Computed values

Q: What does ωB97M-V//r²SCAN+rVV10 give for the reaction Ru(cymene)(chd·H)* + H2 → RuH(cymene)* + chd·H2 on methylated amorphous SiO2 (a model of SiOCH), with 2.8 Si-CH3 and 1.4 OH per nm², carrying the product of O-H* + Ru(cymene)(chd) → O-Ru(cymene)(chd·H)* (1.45 nm² cell) (remark: not checked against measurements; a higher saddle may lie on the way; a lower path may exist; one patch of a glass that a learned potential made; the slab may have a lower form)?
A: The activation barrier (from the adsorbed state) is 0.80 eV and the transition-state energy (relative to the separated reactants) is 0.70 eV.

Task: estimate the LAK on r²SCAN geometries result for an O atom (bonded to 1 In and 2 Ga at 1.87 to 2.29 Å) in low-density amorphous InGaZnO4 (4.75 g/cm³) (defect-free, quenched sample 7) (remark: such values missed their lab check; a learned potential made the glass).
Answer: quadrupole coupling C_Q of ¹⁷O 4.98 MHz